First-principles data

L12-ordered Au3Cu by HSE06 hybrid DFT -> calculated bandgap energy 0.00 eV; vs lab value: band gap 0 eV (ordered L1_2, metallic, no gap)